First-principles data

PdPt₃W₂ [Pmm2], neutral V_W (next to 4 Pd, 6 Pt and 2 W), 36-atom simulation cell | DFT-r2SCAN | electronic DOS in a window of about ±0.4 eV centered on the Fermi energy: 0.543 states/eV per atom
In3S4 [I41/amd], Ni substituting for In (6-fold site), 1 in 12 | DFT-HSE06 (remark: doubtful) | net spin magnetic moment per cell: 0.874 μ_B | largest local magnetic moment (spin contribution): 0.920 μ_B
laurionite-type BaHOCl, (010) facet, slab thickness = 7.1 Å | DFT-r2SCAN | surface energy: 0.32 J m-2
SnSr₂Sb₂ [P4/mbm] | DFT-PBEsol | electronic DOS in a window of about ±0.4 eV centered on the Fermi energy: 0.520 states/eV per atom
K₄I₃Cl [Pm3̄m] | AM05 | bulk elastic modulus: 11 GPa
Zr2MnRh [P4/mmm], (110) surface, 9.0 Å film | DFT-HSE06 (remark: doubtful: it includes the strain energy of another functional's geometry) | surface energy: 1.30 J m-2
SnSr₃Ge₂F₁₈ [Immm] | DFT-r2SCAN | cell volume per atom: 19.5 Å3/atom
PdYBa₂O₆ [Fm3̄m], La_Y, sublattice concentration 1/4 | DFT-r2SCAN | cell parameter a: 8.403 angstrom | ⟨dNN⟩ (dopant site, 6-fold coordination): 2.272 angstrom | ΔV_atom/V_atom: 2.044 %
Al₂CrTi₃C₂ [P3m1], vanadium at the titanium position (site 3 of 3), sublattice concentration 1/12 | r2SCAN+SOC (remark: doubtful: it includes the strain energy of another functional's geometry) | substitution energy E_sub: 0.41 eV
Ba5Mg4Ga [P4/mmm] | DFT-PBEsol | lowest zone-center optical phonon frequency (negative if imaginary): 33.23 cm⁻¹
TiZr₂GeO₈ [Imm2], (100) facet, slab thickness = 9.9 Å | SevenNet-0 (machine-learned potential) | surface energy: 0.76 J m-2
Ag3SbS2Se2 [C2], Br substituting for S, 1 in 8 | DFT-HSE06 (remark: doubtful: it includes the strain energy of another functional's geometry) | substitution energy E_sub: 0.12 eV